Relaxed structures from a DFT study of Bi on As's site at the Ga core of the Lomer edge dislocation in GaAs (F-43m)

They can include metastable forms and reference structures, such as a clean host or a free molecule. Learned potentials proposed many of the starting structures, and made any amorphous part.

The defect in the dipole's cell (As279BiGa280), relaxed in r2SCAN:
560
Lattice="19.9079 -20.1493 -2.0116 19.9108 20.1493 1.9971 0 0 16.0337" pbc="T T T"
Ga 19.916 -18.005 -0.007
As 21.997 -16.568 -0.008
As 18.049 -16.511 -0.007
Ga 24.437 -12.275 -0.009
Ga 20.442 -12.248 -0.008
Ga 16.547 -12.141 -0.006
Ga 12.632 -11.978 -0.005
As 26.513 -10.874 -0.01
As 18.533 -10.753 -0.007
As 22.454 -10.807 -0.009
As 10.616 -10.675 -0.004
As 14.64 -10.679 -0.006
Ga 8.634 -6.679 -0.004
Ga 12.6 -6.678 -0.005
Ga 16.498 -6.564 -0.006
Ga 20.366 -6.471 -0.008
Ga 24.377 -6.465 -0.01
Ga 28.469 -6.374 -0.011
Ga 32.584 -6.375 -0.012
As 10.617 -5.367 -0.005
As 6.727 -5.23 -0.003
As 14.504 -5.226 -0.006
As 18.353 -5.035 -0.007
As 22.317 -5.025 -0.009
As 26.356 -4.972 -0.01
As 34.694 -4.974 -0.012
As 30.526 -4.852 -0.011
Ga 9.405 -1.274 -0.029
Ga 11.837 -1.248 -0.007
Ga 1.516 -0.773 -0.017
Ga 5.554 -0.829 0.003
Ga 15.678 -0.824 -0.008
Ga 19.692 -0.743 -0.008
Ga 23.727 -0.698 -0.009
Ga 37.317 -0.701 -0.014
Ga 27.819 -0.621 -0.011
Ga 33.23 -0.62 -0.013
As 19.545 -19.413 1.998
Ga 18.29 -15.095 1.997
Ga 22.257 -15.144 2
As 20.329 -13.672 1.996
As 24.327 -13.696 2.023
As 16.476 -13.517 1.999
Ga 18.531 -9.359 1.997
Ga 22.452 -9.359 1.995
Ga 26.501 -9.387 1.998
Ga 30.529 -9.394 1.994
Ga 10.616 -9.333 2
Ga 14.628 -9.334 1.998
As 8.607 -8.019 2.001
As 12.625 -8.019 1.999
As 16.578 -7.933 1.998
As 20.468 -7.894 1.996
As 24.464 -7.924 1.995
As 28.513 -7.87 1.994
Ga 10.616 -4.035 2
Ga 6.849 -3.869 2.001
Ga 14.389 -3.866 1.999
Ga 18.159 -3.623 1.997
Ga 22.13 -3.594 1.995
Ga 26.22 -3.517 1.994
Ga 34.829 -3.519 1.992
Ga 30.526 -3.358 1.993
As 8.793 -2.515 2
As 12.441 -2.519 2
As 5.12 -2.223 2.003
As 16.11 -2.214 1.998
As 20.048 -2.147 1.997
As 24.058 -2.116 1.995
As 36.989 -2.12 1.99
As 28.223 -2.022 1.994
As 32.827 -2.022 1.992
Ga 8.374 1.814 2.002
Ga 13.078 1.909 1.998
Ga 3.899 1.984 2.004
Ga 17.189 2.097 1.997
Ga 21.194 2.145 1.996
Ga 25.129 2.204 1.996
Ga 35.908 2.205 1.99
Ga 28.791 2.68 1.993
Ga 32.254 2.683 1.992
As 10.683 3.103 2
Bi 6.245 3.449 2.002
As 15.01 3.468 1.998
As 19.103 3.583 1.997
As 23.07 3.635 1.996
As 26.769 3.931 1.994
As 34.274 3.936 1.992
As 30.522 4.279 1.993
Ga 8.601 7.732 2.001
Ga 12.635 7.721 2
Ga 16.712 7.864 1.998
Ga 20.703 7.897 1.997
Ga 24.597 8.005 1.995
Ga 28.511 8.17 1.994
As 10.621 9.251 2
As 14.632 9.265 1.999
As 18.689 9.335 1.998
As 22.61 9.393 1.996
As 26.503 9.468 1.995
Ga 24.644 13.581 1.995
Ga 16.763 13.677 1.998
Ga 20.773 13.67 1.997
As 18.82 15.116 1.997
As 22.786 15.108 1.996
Ga 19.945 -18.008 4
As 22.039 -16.565 4.003
As 18.073 -16.512 4
Ga 20.438 -12.246 4.001
Ga 24.414 -12.25 4.017
Ga 16.545 -12.14 4.003
Ga 12.631 -11.978 4.003
As 26.512 -10.873 4.004
As 18.53 -10.752 4.002
As 22.439 -10.789 4.01
As 10.615 -10.675 4.004
As 14.638 -10.678 4.003
Ga 8.634 -6.679 4.006
Ga 12.6 -6.678 4.003
Ga 16.498 -6.564 4.003
Ga 20.366 -6.471 4
Ga 24.377 -6.464 3.999
Ga 28.469 -6.373 3.999
Ga 32.584 -6.374 3.997
As 10.617 -5.367 4.005
As 6.727 -5.23 4.005
As 14.504 -5.226 4.004
As 18.353 -5.035 4.001
As 22.317 -5.024 4
As 26.356 -4.972 3.998
As 34.694 -4.974 3.996
As 30.526 -4.851 3.997
Ga 9.405 -1.274 4.029
Ga 11.837 -1.248 4.007
Ga 1.516 -0.773 4.024
Ga 5.554 -0.829 4.002
Ga 15.678 -0.824 4.003
Ga 19.691 -0.742 4.001
Ga 23.727 -0.697 3.999
Ga 37.317 -0.701 3.995
Ga 27.819 -0.62 3.998
Ga 33.23 -0.62 3.996
As 7.777 0.501 4.015
As 13.484 0.523 4.003
As 3.638 0.646 4.039
As 17.555 0.693 4.001
As 21.586 0.744 4
As 25.623 0.816 4
As 35.424 0.816 3.995
As 29.282 1.344 3.998
As 31.768 1.345 3.996
Ga 10.627 4.633 4.018
Ga 14.836 4.909 4.003
Ga 18.886 5.006 4.001
Ga 22.852 5.051 4.001
Ga 26.681 5.304 3.998
Ga 34.373 5.308 3.996
Ga 30.526 5.578 3.997
As 12.657 6.216 4.005
As 8.611 6.254 4.032
As 16.798 6.412 4.003
As 20.815 6.474 4.001
As 24.666 6.628 3.999
As 28.516 6.836 3.998
As 32.536 6.838 3.996
Ga 14.642 10.756 4.004
Ga 18.688 10.78 4.002
Ga 22.611 10.786 4
Ga 26.515 10.814 3.999
As 16.678 12.218 4.003
As 20.671 12.247 4.001
As 24.563 12.212 3.999
As 12.634 12.279 4.004
Ga 19.007 16.546 4.002
Ga 22.978 16.519 4.001
As 21.083 17.989 4.001
Ga 6.418 5.023 4.148
As 19.553 -19.406 6.006
Ga 18.294 -15.096 6.005
Ga 22.261 -15.137 6.006
As 20.33 -13.671 6.005
As 24.348 -13.729 6.005
As 16.479 -13.519 6.006
Ga 18.53 -9.358 6.006
Ga 26.501 -9.384 6.005
Ga 30.533 -9.387 6.008
Ga 10.616 -9.333 6.009
Ga 14.627 -9.334 6.007
Ga 22.446 -9.349 6.011
As 8.606 -8.02 6.01
As 12.625 -8.019 6.007
As 16.577 -7.932 6.007
As 20.463 -7.888 6.008
As 24.463 -7.921 6.005
As 28.514 -7.867 6.004
Ga 10.625 -4.046 6.016
Ga 6.841 -3.876 6.013
Ga 14.39 -3.867 6.01
Ga 18.159 -3.622 6.005
Ga 22.129 -3.593 6.004
Ga 26.22 -3.516 6.002
Ga 34.83 -3.518 6
Ga 30.527 -3.357 6.001
As 8.796 -2.541 6.025
As 12.442 -2.52 6.012
As 5.124 -2.22 6.011
As 16.11 -2.214 6.006
As 20.048 -2.147 6.005
As 24.058 -2.115 6.004
As 36.989 -2.12 6
As 28.224 -2.022 6.002
As 32.827 -2.022 6.001
Ga 8.187 1.91 6.008
Ga 13.054 1.906 6.007
Ga 4.045 2.098 6.016
Ga 17.18 2.097 6.005
Ga 21.192 2.145 6.004
Ga 25.129 2.204 6.004
Ga 35.922 2.206 5.998
Ga 28.794 2.681 6.002
Ga 32.261 2.683 6
As 10.619 3.106 6.015
As 14.994 3.466 6.007
As 19.098 3.583 6.006
As 23.069 3.635 6.005
As 26.771 3.93 6.002
As 34.283 3.934 6
As 30.527 4.278 6.001
Ga 8.621 7.75 6.027
Ga 12.637 7.722 6.011
Ga 16.712 7.865 6.007
Ga 20.703 7.897 6.005
Ga 24.597 8.005 6.003
Ga 28.511 8.17 6.002
As 10.632 9.264 6.018
As 14.633 9.266 6.008
As 18.69 9.335 6.007
As 22.61 9.393 6.004
As 26.503 9.468 6.003
Ga 24.644 13.581 6.003
Ga 16.763 13.677 6.007
Ga 20.773 13.67 6.006
As 18.82 15.116 6.007
As 22.786 15.108 6.006
As 6.242 3.473 6.051
Ga 19.951 -18.003 8.01
As 22.044 -16.564 8.008
As 18.075 -16.512 8.009
Ga 24.429 -12.276 8.008
Ga 20.441 -12.246 8.009
Ga 16.548 -12.142 8.01
Ga 12.632 -11.979 8.011
As 26.511 -10.877 8.007
As 18.532 -10.752 8.01
As 22.451 -10.804 8.008
As 10.616 -10.676 8.012
As 14.64 -10.681 8.01
Ga 8.633 -6.681 8.015
Ga 12.603 -6.683 8.015
Ga 16.498 -6.564 8.012
Ga 20.361 -6.464 8.009
Ga 24.377 -6.46 8.007
Ga 28.47 -6.37 8.006
Ga 32.587 -6.369 8.005
As 10.619 -5.374 8.019
As 6.725 -5.233 8.018
As 14.504 -5.227 8.014
As 18.349 -5.031 8.01
As 22.316 -5.022 8.008
As 26.357 -4.969 8.007
As 34.697 -4.972 8.005
As 30.527 -4.849 8.006
Ga 9.398 -1.244 8.014
Ga 11.832 -1.242 8.012
Ga 5.554 -0.826 8.015
Ga 15.677 -0.822 8.011
Ga 1.537 -0.748 8.018
Ga 19.69 -0.742 8.009
Ga 23.727 -0.697 8.008
Ga 37.323 -0.7 8.003
Ga 27.82 -0.62 8.006
Ga 33.233 -0.619 8.005
As 7.75 0.525 8.012
As 13.48 0.527 8.012
As 3.675 0.689 8.018
As 17.553 0.694 8.01
As 21.585 0.745 8.009
As 25.623 0.817 8.008
As 35.43 0.818 8.003
As 29.284 1.343 8.006
As 31.772 1.346 8.005
Ga 10.615 4.638 8.016
Ga 6.404 4.913 8.038
Ga 14.831 4.909 8.011
Ga 18.884 5.006 8.01
Ga 22.851 5.051 8.009
Ga 26.681 5.303 8.007
Ga 34.374 5.307 8.004
Ga 30.527 5.577 8.005
As 8.583 6.222 8.017
As 12.652 6.215 8.013
As 16.795 6.411 8.011
As 20.813 6.473 8.009
As 24.666 6.627 8.007
As 28.517 6.835 8.006
As 32.537 6.837 8.004
Ga 14.643 10.757 8.013
Ga 18.688 10.78 8.011
Ga 22.612 10.786 8.008
Ga 26.515 10.813 8.007
As 16.679 12.218 8.012
As 20.671 12.247 8.01
As 24.563 12.213 8.008
As 12.637 12.283 8.015
Ga 19.003 16.541 8.015
Ga 22.982 16.52 8.01
As 21.08 17.981 8.022
As 19.554 -19.406 10.013
Ga 18.293 -15.095 10.014
Ga 22.261 -15.137 10.011
As 20.33 -13.671 10.013
As 24.348 -13.729 10.01
As 16.479 -13.518 10.015
Ga 18.531 -9.359 10.014
Ga 26.501 -9.384 10.008
Ga 30.533 -9.387 10.004
Ga 10.616 -9.335 10.017
Ga 14.631 -9.338 10.015
Ga 22.447 -9.35 10.005
As 8.606 -8.024 10.018
As 12.628 -8.026 10.016
As 16.578 -7.934 10.015
As 20.464 -7.889 10.01
As 24.463 -7.921 10.009
As 28.514 -7.867 10.008
Ga 10.617 -4.034 10.017
Ga 6.844 -3.868 10.018
Ga 14.386 -3.865 10.016
Ga 18.158 -3.622 10.015
Ga 22.129 -3.593 10.013
Ga 26.22 -3.516 10.011
Ga 34.832 -3.518 10.009
Ga 30.527 -3.357 10.01
As 8.792 -2.518 10.017
As 12.439 -2.515 10.017
As 5.12 -2.218 10.02
As 16.108 -2.213 10.015
As 20.047 -2.146 10.014
As 24.058 -2.115 10.013
As 36.993 -2.118 10.008
As 28.224 -2.021 10.011
As 32.829 -2.021 10.009
Ga 8.18 1.905 10.019
Ga 13.048 1.91 10.015
Ga 4.051 2.095 10.021
Ga 17.178 2.097 10.014
Ga 21.191 2.145 10.013
Ga 25.13 2.204 10.013
Ga 35.924 2.207 10.007
Ga 28.795 2.681 10.01
Ga 32.262 2.683 10.009
As 10.614 3.107 10.017
As 6.238 3.463 10.019
As 14.991 3.466 10.015
As 19.097 3.583 10.014
As 23.068 3.635 10.013
As 26.771 3.93 10.011
As 34.284 3.934 10.009
As 30.528 4.278 10.01
Ga 8.604 7.727 10.018
Ga 12.634 7.722 10.016
Ga 16.71 7.864 10.015
Ga 20.702 7.896 10.013
Ga 24.597 8.004 10.011
Ga 28.512 8.168 10.01
As 10.62 9.252 10.017
As 14.631 9.265 10.016
As 18.689 9.334 10.015
As 22.61 9.391 10.012
As 26.503 9.467 10.011
Ga 24.643 13.578 10.014
Ga 16.763 13.677 10.017
Ga 20.774 13.67 10.015
As 18.82 15.114 10.018
As 22.787 15.107 10.014
Ga 19.945 -18.008 12.019
As 22.038 -16.565 12.014
As 18.073 -16.512 12.018
Ga 24.414 -12.25 11.999
Ga 20.439 -12.247 12.017
Ga 16.546 -12.141 12.019
Ga 12.631 -11.979 12.02
As 26.512 -10.873 12.01
As 18.531 -10.752 12.018
As 22.439 -10.789 12.005
As 10.615 -10.676 12.021
As 14.639 -10.68 12.02
Ga 8.634 -6.681 12.02
Ga 12.603 -6.683 12.017
Ga 16.499 -6.565 12.019
Ga 20.366 -6.471 12.017
Ga 24.377 -6.464 12.015
Ga 28.469 -6.373 12.014
Ga 32.584 -6.374 12.013
As 10.62 -5.375 12.014
As 6.726 -5.233 12.018
As 14.505 -5.227 12.019
As 18.354 -5.035 12.018
As 22.317 -5.024 12.017
As 26.356 -4.972 12.015
As 34.694 -4.974 12.013
As 30.526 -4.851 12.014
Ga 9.398 -1.244 12.02
Ga 11.832 -1.241 12.021
Ga 5.554 -0.826 12.024
Ga 15.676 -0.822 12.019
Ga 1.537 -0.748 12.023
Ga 19.691 -0.742 12.018
Ga 23.727 -0.697 12.017
Ga 37.323 -0.7 12.012
Ga 27.82 -0.62 12.015
Ga 33.233 -0.619 12.013
As 7.75 0.525 12.025
As 13.48 0.528 12.019
As 3.676 0.689 12.024
As 17.553 0.694 12.018
As 21.585 0.745 12.017
As 25.623 0.817 12.017
As 35.43 0.818 12.011
As 29.284 1.343 12.014
As 31.772 1.346 12.013
Ga 10.615 4.638 12.018
Ga 6.404 4.913 12
Ga 14.83 4.909 12.019
Ga 18.884 5.006 12.018
Ga 22.851 5.051 12.017
Ga 26.681 5.304 12.015
Ga 34.375 5.307 12.013
Ga 30.528 5.578 12.014
As 8.583 6.222 12.019
As 12.652 6.215 12.02
As 16.795 6.41 12.019
As 20.814 6.474 12.018
As 24.666 6.627 12.016
As 28.517 6.835 12.015
As 32.537 6.837 12.013
Ga 14.642 10.755 12.019
Ga 18.688 10.779 12.019
Ga 22.61 10.783 12.017
Ga 26.514 10.81 12.016
As 16.677 12.216 12.02
As 20.671 12.246 12.018
As 24.562 12.208 12.016
As 12.636 12.283 12.018
Ga 19.01 16.549 12.019
Ga 22.982 16.52 12.018
As 21.092 17.996 12.018
As 19.545 -19.412 14.021
Ga 18.29 -15.096 14.022
Ga 22.258 -15.145 14.018
As 20.33 -13.672 14.021
As 24.327 -13.697 13.993
As 16.477 -13.518 14.023
Ga 18.531 -9.359 14.023
Ga 22.452 -9.36 14.02
Ga 26.501 -9.387 14.016
Ga 30.529 -9.394 14.017
Ga 10.616 -9.333 14.025
Ga 14.628 -9.334 14.024
As 8.606 -8.02 14.026
As 12.625 -8.019 14.024
As 16.578 -7.933 14.023
As 20.469 -7.895 14.022
As 24.464 -7.924 14.019
As 28.513 -7.87 14.018
Ga 10.625 -4.046 14.017
Ga 6.841 -3.876 14.023
Ga 14.39 -3.867 14.022
Ga 18.16 -3.624 14.022
Ga 22.13 -3.594 14.021
Ga 26.22 -3.517 14.019
Ga 34.829 -3.52 14.017
Ga 30.526 -3.358 14.018
As 8.796 -2.541 14.008
As 12.442 -2.52 14.022
As 5.124 -2.22 14.028
As 16.111 -2.215 14.022
As 20.049 -2.147 14.022
As 24.058 -2.116 14.021
As 36.989 -2.12 14.015
As 28.223 -2.022 14.019
As 32.827 -2.022 14.017
Ga 8.187 1.91 14.03
Ga 13.054 1.906 14.024
Ga 4.045 2.098 14.025
Ga 17.181 2.097 14.022
Ga 21.192 2.145 14.021
Ga 25.13 2.204 14.021
Ga 35.922 2.206 14.016
Ga 28.794 2.681 14.018
Ga 32.261 2.683 14.018
As 10.619 3.106 14.019
As 6.242 3.473 13.986
As 14.994 3.466 14.024
As 19.098 3.583 14.022
As 23.069 3.635 14.022
As 26.771 3.931 14.019
As 34.283 3.935 14.017
As 30.527 4.278 14.018
Ga 8.621 7.75 14.008
Ga 12.637 7.722 14.022
Ga 16.712 7.865 14.023
Ga 20.703 7.896 14.022
Ga 24.597 8.004 14.02
Ga 28.511 8.169 14.019
As 10.632 9.264 14.016
As 14.633 9.266 14.024
As 18.69 9.334 14.023
As 22.61 9.391 14.021
As 26.503 9.467 14.02
Ga 24.643 13.578 14.018
Ga 16.762 13.676 14.022
Ga 20.774 13.67 14.022
As 18.82 15.114 14.019
As 22.787 15.106 14.021
Ga 6.418 5.022 15.89
As 7.777 0.501 16.022
As 13.484 0.523 16.027
As 3.638 0.647 16.002
As 17.555 0.693 16.026
As 21.586 0.744 16.025
As 25.623 0.816 16.025
As 35.424 0.816 16.018
As 29.282 1.344 16.022
As 31.768 1.345 16.022
Ga 10.627 4.633 16.016
Ga 14.836 4.909 16.027
Ga 18.886 5.006 16.027
Ga 22.852 5.051 16.026
Ga 26.681 5.304 16.023
Ga 34.373 5.307 16.021
Ga 30.527 5.578 16.022
As 12.657 6.216 16.028
As 8.611 6.254 16.003
As 16.798 6.412 16.027
As 20.815 6.474 16.026
As 24.666 6.628 16.024
As 28.516 6.835 16.023
As 32.536 6.838 16.022
Ga 14.642 10.755 16.028
Ga 18.688 10.78 16.027
Ga 22.612 10.786 16.025
Ga 26.515 10.813 16.024
As 16.678 12.217 16.028
As 20.671 12.246 16.026
As 24.563 12.212 16.024
As 12.633 12.278 16.029
Ga 19.002 16.541 16.022
Ga 22.982 16.52 16.025
As 21.08 17.982 16.013
